{"compound": "LaY2TaO7", "space_group": "Cmcm", "system": "(110) surface, ending in half a plane of O over 2 O and Y, from the bulk band edges", "method": "DFT-r2SCAN", "ionization potential [eV]": 6.4}
{"compound": "K3Ta2AsS11", "space_group": "Cc", "system": "(110) surface, ending in 2 S over K, from the bulk band edges", "method": "DFT-r2SCAN", "ionization potential [eV]": 5.8}
{"compound": "sodium tetrafluoroaluminate(001) slab", "space_group": "#63", "system": "half a plane of F termination above NaAlF, from the bulk band edges", "method": "DFT-HSE06", "ionization potential [eV]": 11.4}
{"compound": "Na₂SrMg(PO₄)₂(102) slab", "space_group": "#15", "system": "Na (out of Na₂SrMgO₂) termination above O, O, O, P, NaSrMgO₂ (out of Na₂SrMgO₂) and P, from the bulk band edges", "method": "DFT-HSE06", "ionization potential [eV]": 5.7}
{"compound": "cubic Sr2Si", "space_group": "Fm-3m", "system": "(110) surface, ending in half a plane of Sr2Si over Sr2Si, from the bulk band edges", "method": "DFT-HSE06", "ionization potential [eV]": 3.2}
{"compound": "GaAlSb₂(001) slab", "space_group": "#115", "system": "half a plane of Ga termination above Sb, from the bulk band edges", "method": "DFT-HSE06", "ionization potential [eV]": 4.8}
{"compound": "C₈H₂Mn₂O₆(112̄0) slab", "space_group": "#148", "system": "Mn termination above O, from the bulk band edges", "method": "DFT-HSE06", "ionization potential [eV]": 5.6}
{"compound": "Cu₃PSe₃S(010) slab", "space_group": "#8", "system": "half a plane of CuSe termination above CuSe, from the bulk band edges", "method": "DFT-HSE06", "ionization potential [eV]": 5.7}
{"compound": "Mg(VO)2(PO4)2", "space_group": "P21/c", "system": "(011) surface, ending in O over half a plane of Mg and VO, from the bulk band edges", "method": "DFT-HSE06", "ionization potential [eV]": 7.9}
{"compound": "BaNi₃V₂O₈(OH)₂(0001) slab", "space_group": "#166", "system": "half a plane of BaO₂ termination above H, from the bulk band edges", "method": "r²SCAN+U", "ionization potential [eV]": 5.2}
{"compound": "SrLa₃MgAlO₈(100) slab", "space_group": "#38", "system": "half a plane of O termination above La₂MgO₂, from the bulk band edges", "method": "DFT-HSE06", "ionization potential [eV]": 6.6}
{"compound": "wurtzite MgSe", "space_group": "P63mc", "system": "(10-10) surface, ending in MgSe over MgSe, from the bulk band edges", "method": "DFT-HSE06", "ionization potential [eV]": 6.9}